NbO4V (Cmmm), +1.5% biaxial strain in the (001) plane; DFT (PBE); density of states within about 0.2 eV of the Fermi energy: 0.514 states/eV per atom; degree of spin polarisation around E_F: 79.49 %; highest spin moment of any atom: 1.467 μ_B
As2BePb (R3m), -2.4% uniaxial strain along [11-20]; PW91; density of states within about 0.2 eV of the Fermi energy: 0.134 states/eV per atom
Ca2NbO6Sn (I4/m), at 7.5 GPa; r2SCAN meta-GGA; density of states within about 0.2 eV of the Fermi energy: 0.786 states/eV per atom
As2Ga2InSb (P3m1), +3% biaxial strain in the (0001) plane; DFT (PBEsol) (remark: doubtful); density of states within about 0.2 eV of the Fermi energy: 0.039 states/eV per atom
In4NAs3 (R3m), +2.4% biaxial strain in the (10-10) plane, other dimensions held; DFT-LDA; density of states within about 0.2 eV of the Fermi energy: 0.118 states/eV per atom; mean in-plane stress (negative in compression): 3.427 GPa
C4MoTa2W (Amm2), -3% biaxial strain in the (010) plane; DFT (PBE); density of states within about 0.2 eV of the Fermi energy: 0.606 states/eV per atom
1T-Te2Ti (P-3m1); DFT-LDA; density of states within about 0.2 eV of the Fermi energy: 0.479 states/eV per atom; Fermi-surface average of v_F: 4.571 10⁵ m/s
Cl2Sb2VZr, nanosheet; DFT-LDA; density of states within about 0.2 eV of the Fermi energy: 0.600 states/eV per atom